DFT results

Task: estimate the HSE06 result for an N dangling bond (backed by two Si) near the interface of SiO2 on Si3N4 (model 2) (1.2 Å into the amorphous Si3N4 from interface 2) (remark: one site in one model; this method missed its lab check; includes rebonding).
Answer: vertical level above valence band of amorphous Si3N4 (charge 0 to -1) 2.82 eV, relaxation energy after the vertical transition (charge 0 to -1) 1.26 eV, vertical level above valence band of amorphous Si3N4 (charge -1 to 0) -0.11 eV, relaxation energy after the vertical transition (charge -1 to 0) 1.67 eV and mass-weighted displacement ΔQ between the charge states (0/-1) 4.9 amu^½ Å